Formula; Space group; Theory; Remark; Result
Ta2Nb4C3; Cm; SevenNet-0 (machine-learned potential); -; bulk elastic modulus 227 GPa
GaAlO3; No. 8; MACE-MPA-0 (machine-learned potential); -; mean atomic volume 10 A^3/atom
Ti3VO8; No. 12; SCAN; doubtful: it includes the strain energy of another functional's geometry; formation energy per atom -3.2 eV per atom
K2TaNbO6; Amm2; DFT (LDA); doubtful: it includes the strain energy of another functional's geometry; formation energy per atom -3.0 eV per atom